First-principles data

B2GP-PLYP-D3(BJ)//ωB97X-D3(BJ) predicts that the dissociative (e,2e) reaction of gas-phase WFCl₅ leading to neutral WFCl₄ and the Cl⁺ ion (remark: not checked against measurements) has a thermodynamic threshold (T = 0 K) of 15.29 eV. CCSD(T)//ωB97X-D3(BJ) predicts that the gas-phase dissociative ionization e⁻ + CHCl=CHCl → CHClCH + Cl⁺ + 2 e⁻ (parent molecule: (Z)-1,2-dichloroethylene) has a thermodynamic threshold (T = 0 K) of 16.88 eV. B2GP-PLYP-D3(BJ)//ωB97X-D3(BJ) gives the gas-phase ion-pair formation e⁻ + InBr3(py) → InBr3⁻ + pyridine⁺ + e⁻ (py: pyridine) (remark: not checked against measurements) a thermodynamic threshold (T = 0 K) of 8.13 eV. B2GP-PLYP-D3(BJ)//ωB97X-D3(BJ) gives the H⁻ + GaHCl⁺ ion-pair channel of gas-phase GaH₂Cl under electron impact (remark: not checked against measurements) a thermodynamic threshold (T = 0 K) of 10.24 eV. ωB97M-V//ωB97X-D3(BJ) gives the gas-phase dissociative electron attachment e⁻ + YH(NHMe)2 → Y(NHMe)2 + H⁻ (remark: not checked against measurements) a thermodynamic threshold (T = 0 K) of 2.38 eV. r2SCAN-D4//ωB97X-D3(BJ) gives the gas-phase dissociative ionization e⁻ + LaCl2(OMe) → LaCl(OMe)⁺ + Cl + 2 e⁻ (remark: not checked against measurements) a thermodynamic threshold (T = 0 K) of 10.57 eV. B2GP-PLYP-D3(BJ)//ωB97X-D3(BJ) predicts that the gas-phase dissociative ionization e⁻ + WF6(NHMe2) → WF5(NHMe2)⁺ + F + 2 e⁻ (remark: not checked against measurements) has a thermodynamic threshold (T = 0 K) of 11.66 eV. B2GP-PLYP-D3(BJ)//ωB97X-D3(BJ) gives the loss of O⁻ from MoO₂ClI on gas-phase electron attachment to leave neutral MoOClI (remark: not checked against measurements) a thermodynamic threshold (T = 0 K) of 5.03 eV. CCSD(T)//ωB97X-D3(BJ) gives the gas-phase dissociative electron attachment e⁻ + IrH2 → IrH⁻ + H (remark: not checked against measurements) a thermodynamic threshold (T = 0 K) of 1.68 eV. r2SCAN-D4//ωB97X-D3(BJ) gives the gas-phase EI fragmentation In(OH₂) + e⁻ → [H₂O]⁺ + In + 2e⁻ (remark: not checked against measurements) a thermodynamic threshold (T = 0 K) of 12.52 eV. ωB97M-V//ωB97X-D3(BJ) predicts that the gas-phase ion-pair formation e⁻ + SiPhF3 → SiF3⁻ + Ph⁺ + e⁻ (remark: not checked against measurements) has a thermodynamic threshold (T = 0 K) of 10.31 eV. r2SCAN-D4//ωB97X-D3(BJ) gives the WCl₃⁺ + NH₂⁻ channel in the electron-impact ion-pair dissociation of gas-phase WCl₃(NH₂) (remark: not checked against measurements; a ground state's spin is unsure) a thermodynamic threshold (T = 0 K) of 11.11 eV.